- Pd4S (space group P-421c), (100) surface, 7.7 Å film: DFT (r2SCAN) surface energy per unit area 1.36 J/m^2
- AlPO4 (space group I-4), neutral P on the Al site, under -1% of biaxial strain in the (001) plane, 48-atom cell: DFT-PBEsol average outward breathing displacement of the defect's nearest neighbours 0.153 angstrom, largest displacement of a host atom 0.260 angstrom
- B1 MgO: DFT-PBEsol calculated E_g (direct) 4.687 eV [experiment: band gap 7.8 eV (direct)]
- Cd3HgCl5Br3 (space group Cm), sheet, 2 layers: PBEsol+D3(BJ) calculated E_g (direct) 2.542 eV
- InGaPAs (space group P3m1): TPSS calculated highest occupied to lowest unoccupied eigenvalue gap 0.132 eV
- ScGa2AlO6 (space group Cm), neutral Ga monovacancy (site 2 of 2), 30-atom cell: DFT (r2SCAN) calculated widest gap in the density of states around E_F 2.573 eV, calculated highest occupied to lowest unoccupied eigenvalue gap 0.711 eV
- β-NiAl: DFT-PBE density of states N(E) averaged over approximately E_F ± 0.4 eV 0.428 states/eV per atom
- Mo3S4SeTe (space group Cm), substitutional P on the S site (site 1 of 4), 1 in 20: r²SCAN+rVV10 substitution energy 1.72 eV
- Rh3Si2 (space group P-3m1), (0001) facet, 20.2 Å film: optB88-vdW electron work function 4.99 eV
- In2GaAlO6 (space group R3): DFT (LDA) (remark: doubtful: it includes the strain energy of another functional's geometry) ΔE_mix vs. R3 Ga3AlO6 and R3 In3AlO6 6.633 meV per atom
- ordered Sc0.75In0.25N (space group Pmmm), substitutional Cd on the In site, 1 in 4: DFT-PBE unit-cell edge length a 3.242 angstrom, cell length b 4.572 angstrom, lattice parameter c 6.457 angstrom, average nearest-neighbor distance at the 6-coordinate dopant site 2.377 angstrom, relative change in volume per atom 0.346 %
- Pb3SnO4 (space group Pmm2), 2D sheet, 2 layers: DFT (r2SCAN) (remark: doubtful) ionization potential (IP) 4.96 eV
- In2GaP2As (space group P3m1), (11-20) facet, 8.2 Å film: DFT-PBE calculated VBM–CBM gap 1.23 eV
- Lu2TaNbO8 (space group P2), neutral Nb on the Lu site (site 2 of 2), 24-atom cell: DFT-PBEsol total magnetic moment per cell 2 μ_B, largest on-site spin moment 1.640 μ_B
- MgHg2 (space group I4/mmm), (110) facet, 8.3 Å film: DFT-PBEsol (remark: doubtful: it includes the strain energy of another functional's geometry) surface energy per unit area 0.48 J/m^2
- ordered Mg0.5Zn0.5O (space group Ima2), neutral O monovacancy (next to 2 Mg and 2 Zn), 32-atom cell, from the pure elements: DFT-PBEsol E_form 4.81 eV